Computed values

compound  symmetry  system  experiment  theory  remark  calculated bandgap energy [eV]
TiCuGeSi(100) surface  #129  3.6 Å thick film  -  r²SCAN+rVV10  -  0.00
YGe(100) surface  #62  15.8 Å thick film  bulk YGe (Cmcm): band gap = 0 eV (metallic, no gap)  HSE  -  0.00
CuFeCoSn₂  #51  -  -  HSE  -  0.00
KFeMo₂O₈(10-10) surface  #164  9.8 Å thick film  -  HSE  doubtful: two programs disagree under PBEsol  2.24
Hf₅C₄N  #12  -  -  r²SCAN+D3(BJ)  -  0.00
Ni₄PdAl₃  #123  -  -  WC  -  0.00
Cs₂CrF₆(110) surface  #225  6.3 Å thick film  -  N12-SX  -  3.25
BiTeS₂O(101) surface  #129  11.3 Å thick film  -  r²SCAN  -  0.00
HfGeS(100) surface  #129  9.0 Å thick film  -  HSE  -  0.00
SnTe₂  #166  2D sheet, 1-layer  -  HSE06+D3(BJ)  -  0.00
BaAg₂Al  -  thin (11-20)-oriented layer, film thickness ~11 Å, plane indexed on the ordered lattice, Au replacing the outermost Ag atoms  -  HSE  -  0.00
Rb₂ReBr₆  #225  -  -  HISS  not the ground state  3.56